Simulation summary

DFT-r2SCAN predicts that a Zn atom (bonded to 4 O at 1.94 to 2.02 Å) (the lower in coupling of 2 such) in amorphous InGaZnO4 of low density (5.53 g/cm³) (defect-free, quenched sample 7) (remark: such values missed their lab check; a learned potential made the glass) has a quadrupole coupling C_Q of ⁶⁷Zn of 13.4 MHz and a field-gradient asymmetry η of 0.75.

HSE06 on r2SCAN geometries predicts that a Zn atom (bonded to 4 O; 3.73 Å from the defect) at an O vacancy holding one H (charge -1; as H on metal; the missing O was bonded to 4 In; nearest metals In at 1.9 Å, In at 2.4 Å, In at 2.7 Å, In at 2.9 Å and In at 3.5 Å) in a-In–Ga–Zn–O with cation ratio In:Ga:Zn = 2:1:1 (remark: such values missed their lab check; a learned potential made the glass; it may ionize in a larger cell; metals trap two of the electrons, and in HSE06 such forms are almost never as stable as charge +1) has a quadrupole coupling C_Q of ⁶⁷Zn of 20.8 MHz.

HSE06 on r2SCAN geometries predicts that a Zn atom (bonded to 5 O at 1.92 to 2.17 Å) in In-Zn-O in the amorphous phase (In:Zn at. ratio 1:3) (defect-free, quenched sample 3) (remark: such values missed their lab check; a learned potential made the glass) has a quadrupole coupling C_Q of ⁶⁷Zn of -11.5 MHz.

DFT-r2SCAN gives a Zn atom (bonded to 4 O; 3.03 Å from the defect) at an O vacancy (charge +2; the missing O was bonded to 4 In; nearest metals In at 2.4 Å, In at 2.4 Å, In at 2.5 Å, In at 2.7 Å and Zn at 3.0 Å) in In-Zn-O in the amorphous phase (In:Zn at. ratio 1:2) (remark: such values missed their lab check; a learned potential made the glass; the structure isn't a minimum in HSE06) a quadrupole coupling C_Q of ⁶⁷Zn of -28.3 MHz and a field-gradient asymmetry η of 0.69.

HSE06 on r2SCAN geometries predicts that a Zn atom (bonded to 4 O and 1 H; to 5 O without the defect; 1.85 Å from the defect) at an O vacancy holding one H (charge -1; as H on metal; the missing O was bonded to 3 Ga and 1 Zn; nearest metals Ga at 2.0 Å, Ga at 2.2 Å, Ga at 2.4 Å, Zn at 2.4 Å and Ga at 3.0 Å) in a-In–Ga–Zn–O with cation ratio In:Ga:Zn = 1:3:2 (remark: such values missed their lab check; a learned potential made the glass; it may ionize in a larger cell; metals trap two of the electrons, and in HSE06 such forms are almost never as stable as charge +1; includes a lasting rearrangement of the glass) has a quadrupole coupling C_Q of ⁶⁷Zn of 23.6 MHz.

LAK on r2SCAN geometries predicts that a Zn atom (bonded to 4 O; 3.16 Å from the defect) at interstitial H (charge +1; as a hydroxyl; nearest metals Zn at 2.3 Å, Ga at 2.4 Å, Ga at 2.7 Å, Zn at 2.8 Å and Zn at 3.2 Å) in a-In–Ga–Zn–O with cation ratio In:Ga:Zn = 1:1:4 (remark: such values missed their lab check; a learned potential made the glass; includes a lasting rearrangement of the glass) has a quadrupole coupling C_Q of ⁶⁷Zn of 23.0 MHz.

DFT-r2SCAN gives a Zn atom (bonded to 5 O at 2.01 to 2.17 Å) in a-In–Ga–Zn–O with cation ratio In:Ga:Zn = 5:1:6 (defect-free, quenched sample 4) (remark: such values missed their lab check; a learned potential made the glass) a quadrupole coupling C_Q of ⁶⁷Zn of 17.2 MHz and a field-gradient asymmetry η of 0.29.

LAK on r2SCAN geometries gives a Zn atom (bonded to 4 O; 3.74 Å from the defect) at an O vacancy holding one H (charge +1; as H on metal; the missing O was bonded to 1 Ga and 2 Zn; nearest metals Ga at 1.8 Å, Zn at 1.9 Å, Zn at 2.3 Å, Zn at 2.6 Å and Ga at 3.3 Å) in a-In–Ga–Zn–O with cation ratio In:Ga:Zn = 1:3:6 (remark: such values missed their lab check; a learned potential made the glass) a quadrupole coupling C_Q of ⁶⁷Zn of 38.6 MHz.